Calculated properties

PBEsol on HSE06 geometries run on alpha-alumina, (Cl_O–Mg_Al) defect complex, charge +1, spin 1/2, about C1 symmetry, nucleus: Cl with 3 Al at 2.13 to 2.26 Å and 1 Mg at 2.32 Å, part of the defect, 2.75 Å from the atom with the most spin (remark: this charge is never the stable one) finished: ³⁵Cl quadrupole coupling constant = 14.6 MHz, site spin magnetisation (Voronoi-cell integration) = 0.008 electrons
r²SCAN run on hexagonal La2O3 (P-3m1), Si on La's site next to interstitial O, charge -1, on the O site with 4 La at 2.37 to 2.45 Å (remark: such values missed their lab check) finished: initial-state chemical shift of the oxygen 1s binding energy for one atom 5.2 Å from the centre of the defect, referenced to the perfect lattice = -0.31 eV
ωB97M-V/SMD//B3LYP-D4 with no outer waters run on the aqueous conversion of [Ru(H2PO4)2(OH)(H2O)3] (octahedral, doublet, ligand bound by 2 phosphoryl O, protonated at phosphoryl O ×4) to [Ru(HPO4)(H2PO4)(H2O)4] (octahedral, doublet, ligand bound by 2 phosphoryl O, protonated at phosphoryl O ×3), balanced by liquid water; ligand, in any protonation state: phosphate (remark: not checked against measurements) finished: standard Gibbs energy change at 25 °C = 8.6 kJ mol⁻¹
r²SCAN ΔSCF run on 2H-aluminum nitride, (Ga_Al–N_i) defect complex, charge +3, atom: Ga with 3 N at 1.86 to 1.87 Å, part of the defect (remark: such values missed their lab check, which had only other elements) finished: Ga 2p XPS chemical shift vs. Ga on the Al site (q = 0) = 2.33 eV, Ga 2p initial-state CLS vs. Ga_Al (q = 0) = 2.42 eV, core-hole screening contribution to the Ga 2p binding-energy shift with respect to substitutional Ga_Al with charge 0 = -0.09 eV
RPBE//r²SCAN+rVV10 run on amorphous SiO2 with 4.1 OH per nm², etch step (*O)2Si(OH)2 + HF(g) + NH3(g) → (*O)SiF(OH)2 + *OH + NH3(g) (HF breaking the Si-O back bond, with NH3 as the proton's relay), at a site where one Si atom starts bonded to O at 1.60, O at 1.63, O at 1.64, O at 1.64 Å, 1.45 nm² cell (remark: r2SCAN+rVV10 missed its lab check on barriers; a higher saddle may lie on the way; one patch of a glass that a learned potential made; one site of one small amorphous model; the saddle covers only a later part of the step; the surface is metastable, as it has a lower form) finished: E(TS) − E(adsorbed state) = 0.94 eV, transition state energy with respect to the separated reactants = -0.26 eV
RPBE//rev-vdW-DF2 run on 1,3-CHD(ads) on Rh(100), chd: 1,3-cyclohexadiene (remark: the same calculation in rev-vdW-DF2 missed its lab check) finished: binding energy to the surface (negative if bound) = -1.02 eV, formation energy relative to CH4(g) and H2(g) = 6.25 eV
HSE run on alpha-quartz germanium dioxide, (Al_Ge–Si_Ge) defect complex, Q = +1, S = 1, ~C1 finished: N↑ − N↓ summed over all Al atoms = -0.02 electrons, N↑ − N↓ summed over all Ge atoms = -0.01 electrons, N↑ − N↓ summed over all O atoms = 2.05 electrons, N↑ − N↓ summed over all Si atoms = -0.01 electrons
RPBE on r²SCAN geometries run on Re atom inserted into amorphous Ti37Al27C36, relaxed from the largest voids, site-averaged (remark: not checked against measurements; a learned potential made the glass; an estimate, as the glass settled further at some sites) finished: dissolution energy relative to bulk Re = 0.18 eV
GGA-PBEsol run on otherwise H-covered Si(110), band of the antisymmetric C-H stretch of CH3 bonded to Si (2 modes per cell) at the reacting site after the step SiH3CH3(g) → SiH3* + CH3* (at two bonded surface atoms (bare Si and bare Si)), 1.3 nm² cell (remark: not checked against measurements; the product may have lower forms; rough, from few k-points) finished: IIR per cell (in-plane, x + y) = 1.4 km/mol
CCSD(T) with a fixed core hole on r²SCAN+rVV10 geometries run on gaseous hydrogen cyanide (HCN), N atom (bonded to C), isolated molecule finished: N 1s BE shift from N with 3 bonded H neighbors in NH3 vapor = 1.25 eV
r²SCAN ΔSCF run on monoclinic hafnium oxide (#14), (Nb_Hf–O_i) defect complex, charge -1, atom: Hf with 8 O at 2.04 to 2.36 Å, 2.2 Å from the defect (remark: such values missed their lab check, which had only other elements; the frozen core may make Hf's shifts 10 to 20% too large) finished: Hf 4f core-level shift (CLS) referenced to the ideal bulk crystal = -0.27 eV, initial-state contribution to the Hf 4f core-level shift relative to the perfect crystal = -0.20 eV, core-hole screening component of the hafnium 4f XPS chemical shift vs. the defect-free crystal = -0.07 eV
RPBE run on an O vacancy near the interface of HfO2/SiO2 on Si(110), 0.4 Å into the amorphous SiO2 from interface 3, the second interface of SiO2 with HfO2, total charge 0, reaction: Si-Si + H2 → Si-H + H-Si (remark: one path at one site in one model; the reactants have a lower arrangement; not checked against measurements) finished: initial-state energy relative to the isolated neutral site and gas-phase H2 = 0.74 eV
DD-RSH-CAM run on ceria (CeO2), Ca_Ce (remark: a further charge may be stable) finished: maximum stable charge state, q_max = 2 e, lowest stable charge state q = -2 e
RPBE on r²SCAN geometries run on Nb atom inserted into amorphous W50Si20N30, relaxed from the largest voids, site-averaged (remark: the same calculation in r2SCAN missed its lab check; a learned potential made the glass; single hops understate the barrier to diffusion) finished: smallest single-jump activation barrier = 1.82 eV
r²SCAN ΔSCF run on a-InGaO (In:Ga = 1:5), Ga atom (neighbours O at 1.87, 1.89, 1.96, 1.97 and 2.03 Å; nearest metal Ga at 2.97 Å; 3.92 Å from the defect) at an O vacancy (charge +2; the missing O was bonded to 3 Ga; nearest metals Ga at 2.1 Å, Ga at 2.4 Å, Ga at 3.0 Å, Ga at 3.1 Å and Ga at 3.6 Å) (remark: not checked against measurements; a learned potential made the glass; includes a lasting rearrangement of the glass; without the cell's charged background, about 0.2 eV higher per unit of positive charge) finished: Ga 2p chemical shift in binding energy, referenced to the average of all Ga sites in the defect-free film = -0.37 eV
HSE run on bixbyite indium oxide, (Mo_In–F_i) defect complex, charge 0, spin 1, on the In site with 6 O at a mean 2.19 Å, about C1 symmetry, nucleus: F with 1 Mo at 2.07 Å, 2 In at 2.23 to 2.31 Å and 2 O at 2.33 to 2.37 Å, part of the defect, 2.07 Å from the atom with the most spin (remark: in a test radical the isotropic part was over 25% off the all-electron value) finished: smallest-magnitude ¹⁹F HFC tensor principal component = -1.06 MHz, middle-magnitude ¹⁹F HFC tensor principal component = -14.7 MHz, largest-magnitude principal value of the ¹⁹F hyperfine tensor = 30.1 MHz, AFC^core(¹⁹F) = -1.27 MHz
ωB97M-V on a saddle from the learned potential OrbMol-v2 run on the gas-phase ligand exchange RuF5 + Al(CH3)2Cl → RuClF4 + Al(CH3)2F (remark: not checked against measurements; DFT didn't confirm this saddle) finished: transition-state electronic energy relative to the separated reactants (quartet path, step 2 of 2) = -212.7 kJ/mol
harmonic transition-state theory on rev-vdW-DF2 run on the reaction Sc(acac)3* → Sc(CH3C(O)CHC(CH2)O)(acac)2* + H* on Al/Sc-terminated Al3Sc(111) precovered with 3.4 C2H5 per nm², 2.03 nm² cell, acac: acetylacetonate (remark: this method missed its lab check on clean surfaces' barriers; any barrier to entering the layer is left out; may be too fast, as any rise to the separated fragments isn't counted) finished: common logarithm of the reaction probability per surface collision from the gas phase at 300 °C, layer blocking not included = -4.9
ωB97M-V/SMD//B3LYP-D4 run on second transition state (TS2) on the pathway in which HF2⁻ attacks Ti(OH)3-OTi(OH)3 (a cluster representing TiO2) in water and breaks its Ti–O bond, no further explicit waters, etchant at 1 mol/L, a path on which the metal first binds the new group; at this point: Ti-F forms finished: Wiberg index of the scissile Ti–O bond to the leaving group = 0.93, IAO-derived charge of the titanium center = 1.55 e, charge of the departing O atom in the intrinsic atomic orbital basis = -0.77 e, WBI(Ti–F, forming) = 0.09
r²SCAN run on In_Ta in a-TaB2, mean of the per-site values (remark: not checked against measurements; a learned potential made the glass; sites were chosen for an easy hop of the host's atom) finished: binding energy to a neighboring Ta vacancy (positive = attractive) = 0.51 eV
optB86b-vdW on r²SCAN geometries run on Hf (P63/mmc), dissolved Ti (remark: the same calculation in r2SCAN missed its lab check on differences between solutes) finished: activation energy for vacancy-mediated diffusion at equilibrium, referenced to the most stable site = 3.30 eV
HSE run on vacant O site with H and F introduced, near the interface of amorphous HfO2 on amorphous SiO2, within non-crystalline HfO2, 1.2 Å from interface no. 1 (remark: one site in one model) finished: spin-only total magnetic moment of the supercell, charge state 0 = 0.00 Bohr magnetons
r²SCAN run on Cu2O (Pn-3m), Rh on Cu's site (remark: this charge state isn't settled) finished: shortest Rh–O bond length, q = 0 = 2.06 Å, off-centre displacement of the Rh atom at charge 0 = 0.00 Å
PBE0-D3(BJ) on r²SCAN+rVV10 geometries run on amorphous GeS2, reaction S-S + H2O → S-OH + H-S of one molecule with one S-S bond, at one 2.06 Å bond picked for a low transition state, with the attacked S bonded to 1 S and 1 Ge, and the leaving S to 1 S and 1 Ge at an angle of 106° to the bond (remark: a learned potential made the glass) finished: calculated electronic gap of the cell at k = 0 before the gas molecule enters = 2.79 eV, calculated band gap Eg of the simulation cell (Γ point, pre-reactive complex) = 2.84 eV, calculated Γ-point band gap of the cell at the transition state = 2.59 eV, calculated Γ–Γ gap of the periodic cell in the product configuration = 2.87 eV